Q: What does SCAN give for Zr₂Ti₃RuN₆ [#12]?
A: The DOS near EF (about ±0.4 eV) is 0.510 states/eV per atom.

Q: What does r²SCAN+D3(BJ)-ATM give for the (110) facet of WIr₅Al₄ [#123] (6.2 Å film)?
A: The workfunction is 5.00 eV.

Q: What does DFT-LDA give for neutral hydrogen in an interstitial position in Pd₃CuO₆ [#146] (40-atom cell)?
A: The DOS near EF (about ±0.4 eV) is 0.535 states/eV per atom.

Task: estimate the N12 result for the (110) facet of Hf₄PdCu [#123] (6.7 Å film) (remark: doubtful: it includes the strain energy of another functional's geometry).
Answer: surface energy γ 2.11 J m⁻²

Q: What does DD-r²SCANH give for a neutral P-on-Al antisite (site 1 of 4) in Al7PSb6 [I-4m2] (28-atom cell)?
A: The computed largest gap near EF is 0.253 eV and the computed E_LUMO − E_HOMO is 0.000 eV.

Q: What does vdW-DF2 give for carbon at the boron position in TaMo₂B₂ [#127] (1 in 12) (remark: doubtful: it includes the strain energy of another functional's geometry)?
A: The substitution energy is 1.95 eV.

Task: estimate the GGA-PBEsol result for La substituting for Np in NpNi2 [C2/m] (1 in 12).
Answer: DOS near EF (about ±0.4 eV) 1.877 states/eV per atom, spin polarisation near the Fermi level 1.34 %, total spin moment ms of the cell 3.744 μB and maximum site-projected spin moment 2.982 μB

Task: estimate the DFT-LDA result for the (100) facet of WPd₂ [#71] (6.9 Å film).
Answer: workfunction 4.75 eV

Task: estimate the N12 result for Y substituting for Zr in ZrNiGa [P-62m] (1 in 9).
Answer: DOS near EF (about ±0.4 eV) 0.520 states/eV per atom

Q: What does DFT-LDA give for Zr₃Ir [#223] (remark: doubtful: it includes the strain energy of another functional's geometry)?
A: The E_f is -0.45 eV per atom.

Task: estimate the optB88-vdW result for the (110) facet of Hf₃SiN [#63] (12.9 Å film) (remark: doubtful: it includes the strain energy of another functional's geometry).
Answer: surface energy γ 2.52 J m⁻²

Q: What does HSE06 hybrid DFT give for the (110) facet of ordered TaW₀.₅Mo₀.₅ [#123] (9.1 Å film)?
A: The DOS near EF (about ±0.2 eV) is 0.582 states/eV per atom.

Q: What does TPSS give for P substituting for S (site 4 of 4) in Pb6S4SeTe [Cm] (1 in 12) (remark: doubtful: it includes the strain energy of another functional's geometry)?
A: The substitution energy is 1.99 eV.

Q: What does GGA-PBEsol give for the (101) facet of Hg₂SiS₄ [#121] (10.1 Å film)?
A: The surface energy γ is 0.17 J m⁻².

Q: What does r2SCAN meta-GGA give for CdHg2ZnTe4 [P-4m2]?
A: The unit-cell parameter a is 4.555 Å and the unit-cell parameter c is 12.95 Å.

Task: estimate the r2SCAN meta-GGA result for SnSi₂ [#6].
Answer: unit-cell parameter a 7.135 Å, unit-cell edge length b 4.114 Å and unit-cell parameter c 10.05 Å

Task: estimate the GGA-PBEsol result for Ti₄GaC₂As [#187].
Answer: DOS near EF (about ±0.4 eV) 0.480 states/eV per atom

Q: What does GGA-PBEsol give for the (010) surface of TiTaPtAl3 [Amm2] (11.6 Å film)?
A: The DOS near EF (about ±0.2 eV) is 0.631 states/eV per atom.

Task: estimate the mBEEF result for indium at the palladium position (next to 2 Pd, 6 Ru and 4 Ta) in Ta₂Ru₃Pd₃ [#47] (1 in 12) (remark: doubtful: it includes the strain energy of another functional's geometry).
Answer: substitution energy 0.60 eV

Task: estimate the GGA-PBEsol result for ZrTi3N4 [Pmmm].
Answer: average volume per atom 10.0 Å³ per atom

Q: What does r2SCAN meta-GGA give for FeCr2Se4 [C2/m]?
A: The E_f is -0.68 eV per atom.

Q: What does r2SCAN meta-GGA give for a neutral native phosphorus interstitial in Ca₃BPO₃ [#194] (48-atom cell)?
A: The maximum atomic displacement in the host lattice is 1.020 Å.

Q: What does GGA-PBEsol give for Mg₃HfTi₂Pd₆ [#65]?
A: The average volume per atom is 16.1 Å³ per atom.

Q: What does DFT-LDA give for Zr₃Pt₂AuAl₃ [#189] (remark: doubtful: it includes the strain energy of another functional's geometry)?
A: The E_f is -0.91 eV per atom.

Task: estimate the HSE06 hybrid DFT result for a neutral Ir vacancy in BaIr [P63/mmc] (32-atom cell) (remark: doubtful).
Answer: DOS near EF (about ±0.4 eV) 0.530 states/eV per atom

Q: What does r2SCAN meta-GGA give for the (112̄0) facet of MgCd₃STe₃ [#160] (8.9 Å film)?
A: The surface energy γ is 0.27 J m⁻².

Q: What does r²SCAN+rVV10 give for a neutral native lead interstitial in Pb₆SSe₃Te₂ [#12] (36-atom cell, from the pure elements) (remark: doubtful)?
A: The formation energy is 2.35 eV.

Q: What does HSE06+D3 give for Zr4O4TeS3 [I4mm] (remark: doubtful: the cell and its end members may not have kept one structure)?
A: The ΔH_mix relative to ZrOTe (P4/nmm) and ZrOS (P4/nmm) is 69.11 meV/atom.

Q: What does DFT-LDA give for ZrW₂Cr₃N₆ [#149] (remark: doubtful: it includes the strain energy of another functional's geometry)?
A: The E_f is -1.14 eV per atom.

Task: estimate the vdW-DF-cx result for a neutral F vacancy in K2VFCl4 [P4/mmm] (32-atom cell).
Answer: DOS near EF (about ±0.4 eV) 0.373 states/eV per atom, spin polarisation near the Fermi level 100 %, total spin moment ms of the cell 9 μB and maximum site-projected spin moment 2.197 μB

Q: What does SOGGA give for the (112̄0) facet of Sc₂Pd₃Sn₂ [#160] (11.3 Å film) (remark: doubtful: it includes the strain energy of another functional's geometry)?
A: The surface energy γ is 1.41 J m⁻².

Q: What does GGA-PBEsol give for a neutral magnesium-on-silicon antisite in Mg₂Rh₂Si [#127] (40-atom cell)?
A: The DOS near EF (about ±0.4 eV) is 0.366 states/eV per atom.